First-principles data

Calculations on WYF$_6$ in Fm$\bar{3}$m with r²SCAN yield a density of states within about 0.2 eV of the Fermi energy of 1.712 states/eV per atom.
Calculations on delta-Ni$_3$Nb (-3% uniaxial strain along [100], other dimensions held) with r²SCAN yield a density of states within about 0.2 eV of the Fermi energy of 0.605 states/eV per atom, an E(ε) − E(0) of 13.99 meV atom⁻¹ and a σ (uniaxial, tension positive) of -12.80 GPa.
With WC, we obtain for BiBa$_3$O in Pm$\bar{3}$m (-1% biaxial strain in the (111) plane) a density of states within about 0.2 eV of the Fermi energy of 0.466 states/eV per atom, an E(ε) − E(0) of 1.515 meV atom⁻¹ and a ⟨σ$_∥$⟩ (tension positive) of -0.839 GPa.
Calculations on NiSc$_5$Mg$_4$ in P4/mmm with LDA yield a density of states within about 0.2 eV of the Fermi energy of 1.032 states/eV per atom, a Hill-averaged shear modulus G$_H$ of 27.21 GPa, an isotropic Young's modulus in the Voigt–Reuss–Hill (VRH) scheme of 70.95 GPa, a second-order elastic constant C$_{11}$ of 104.4 GPa, a second-order elastic constant C$_{12}$ of 32.09 GPa and a second-order elastic constant C$_{13}$ of 53.78 GPa.
Calculations on ZnCuAu$_2$ in P4/mmm with GAM yield a density of states within about 0.2 eV of the Fermi energy of 0.280 states/eV per atom.
Calculations on 1T-SiTe2 in P-3m1 (+3% uniaxial strain along [11-20], other dimensions held) with r2SCAN+rVV10 yield a density of states within about 0.2 eV of the Fermi energy of 0.415 states/eV per atom and a mean carrier speed at the Fermi energy of 4.602 10⁵ m/s.
With r2SCAN-L, we obtain for MoCrBaO$_6$ in Cm (on the lattice of CaCrMoO6) a density of states within about 0.2 eV of the Fermi energy of 0.352 states/eV per atom, a DOS spin polarization near E$_F$ of 100 % and a maximum atom-resolved spin moment of 1.419 μ_B.
Calculations on FeCo2Pt5Ni2 in P2/m with optB86b-vdW yield a density of states within about 0.2 eV of the Fermi energy of 1.094 states/eV per atom, a DOS spin polarization near E$_F$ of -53.55 % and a maximum atom-resolved spin moment of 2.891 μ_B.
Calculations on In$_2$Mn$_2$LaB in P4/mmm with GGA-PBEsol yield a density of states within about 0.2 eV of the Fermi energy of 0.627 states/eV per atom, a DOS spin polarization near E$_F$ of -31.32 % and a maximum atom-resolved spin moment of 1.713 μ_B.
Calculations on Ag$_5$ScAs in P4/mmm (on the lattice of ScPd5As) with SCAN+rVV10 yield a density of states within about 0.2 eV of the Fermi energy of 0.463 states/eV per atom.
Calculations on IrGe in Pnma with GGA-PBEsol yield a density of states within about 0.2 eV of the Fermi energy of 0.578 states/eV per atom.
Calculations on Co$_2$La$_2$Mg in Cmmm with GGA-PBEsol yield a density of states within about 0.2 eV of the Fermi energy of 1.186 states/eV per atom, a DOS spin polarization near E$_F$ of -31.03 % and a maximum atom-resolved spin moment of 0.845 μ_B.
With r²SCAN, we obtain for Fe$_2$YSrO$_5$ in P4/mmm a density of states within about 0.2 eV of the Fermi energy of 0.225 states/eV per atom, a DOS spin polarization near E$_F$ of -59.76 % and a maximum atom-resolved spin moment of 3.656 μ_B.
With rVV10, we obtain for MoTiNbS$_6$ in P3m1 (+2% biaxial strain in the (0001) plane) (remark: doubtful: the average over energy may be far from the value at the Fermi level itself, and can even change the other way) a density of states within about 0.2 eV of the Fermi energy of 0.569 states/eV per atom.
Calculations on Mn2Nb5 in I4/mmm with GGA-PBEsol yield a density of states within about 0.2 eV of the Fermi energy of 1.179 states/eV per atom, a DOS spin polarization near E$_F$ of 29.23 % and a maximum atom-resolved spin moment of 0.811 μ_B.
With AM05, we obtain for Al$_3$GaN$_2$As$_2$ in Cm (-0.5% biaxial strain in the (010) plane) a density of states within about 0.2 eV of the Fermi energy of 0.038 states/eV per atom.